Crystal  Symmetry  Method  Electronic permittivity by r2SCAN
lanthanum actinium fluoride LaAcF6  P-6m2  r2SCAN meta-GGA  2.68
lithium silver tin telluride LiAgSn2Te3  R3m  r2SCAN meta-GGA  20.66
Na2SiAs2  Ibam  r2SCAN meta-GGA  7.02
GaTeCl  Pnnm  r2SCAN meta-GGA  5.28
Rb2NO2Br  Amm2  r2SCAN meta-GGA  2.51
MgHgSe2  P-4m2  r2SCAN meta-GGA  6.72
CsSn2IBr4  I4/mcm  r2SCAN meta-GGA  4.75
Pb2SiO4  C2  r2SCAN meta-GGA  3.36